DFT results

ZnAl2SnP4 (I-42m) by r2SCAN -> net moment 0.00 μB per atom
Ta3Te2 (#139) by r2SCAN -> ratio of the second-greatest to the greatest of the three principal plasma energies 1, share of sunlight that a flat surface absorbs 49 %, transmittance of daylight through a film 10 nm thick 27 %, plasmonic quality −ε1/ε2 at 633 nm 0.00, reflectance at 633 nm 50 %, contrast of the reflectance between polarisations at 633 nm 11 points
NaAlTi3O8 (Cm) by r2SCAN -> volume 10.7 Å³ per atom
petedunnite (CaZnSi2O6) by r2SCAN -> energy of formation -2.87 eV per atom
Dy2CO (R-3m) by HSE06 (remark: 4f levels left out) -> computed least direct gap 0.39 eV
BeGeAsP (#9), (010) facet by r2SCAN -> surface energy 1.00 J/m²
karrooite (MgTi2O5) (Cmcm) by r2SCAN -> electronic permittivity by r2SCAN 4.70
orthorhombic Sr2Si (Pnma) by HSEsol -> electronic permittivity 12.30, lowest optical vibration at Γ 63 cm⁻¹, highest vibration at Γ, with the longitudinal shift 257 cm⁻¹